Within rVV10, a Li substitutional on Zn (site 2 of 5) in rhombohedral Zn5S4Se [R3m] (doped with 5% lithium) (remark: doubtful: the moment doesn't fit the electron count, so bands are partly filled on this k-mesh) is found to have a total spin magnetic moment of the cell of 0.555 Bohr magnetons and a maximum atom-resolved spin moment of 0.084 Bohr magnetons.